1. wurtzite MgTe (space group P63mc), (11-20) surface, 4.6 Å film: PET-OMAD-S (machine-learned potential) surface energy per unit area 0.30 J m⁻²
2. Sn3GeSi2N8 (space group Pm), neutral N vacancy (site 3 of 8), 28-atom cell, from the pure elements: PET-OMat-S (machine-learned potential) E_form 1.64 eV
3. ordered K0.5Rb0.5MnF3 (space group #225): HSE06 hybrid DFT (remark: not the ground state) maximum site-projected spin moment 4.649 Bohr magnetons
4. iron nickel boride (FeNiB2) (space group #11), (010) surface, thickness t = 7.5 Å: DFT (PBEsol) (remark: doubtful) surface energy per unit area 3.30 J m⁻²
5. copper chromium fluoride (CuCrF4) (space group #65), (100) surface, thickness t = 6.8 Å: DFT (PBE) average distance from each atom to its closest neighbor 1.965 Å, distance between the top and bottom atomic planes of the slab 6.204 Å, minimum atomic pair distance r_min 1.916 Å
6. WAu3 (space group Fm-3m): DFT (PBEsol) theoretical bandgap 0.00 eV
7. intermetallic RhCo (space group #12), (001) surface, thickness t = 11.8 Å: DFT (PBEsol) DOS near E_F (about ±0.2 eV) 1.402 states/eV per atom, spin polarization near the Fermi level -18.06 %, maximum site-projected spin moment 1.899 Bohr magnetons
8. magnesium zirconium oxide (MgZr2O5) (space group #63), (001) surface, thickness t = 5.2 Å: DFT (PBE) E_vac − E_VBM 5.47 eV